DFT results

monoclinic Ni-Co-Au-In compound Ni4Co2AuIn3 (space group Pm); BLYP (remark: doubtful: it includes the strain energy of another functional's geometry); ΔH_mix relative to Ni4Au3In3 (P2/m) and Ni4Co3In3 (P2/m) -6.062 meV/atom